First-principles data

FeTeS in Pmn2_1 by LDA (VWN) (remark: doubtful: it includes the strain energy of another functional's geometry) => FeTe2–FeS2 mixing energy (Pnnm endmembers as reference) 95.67 meV/atom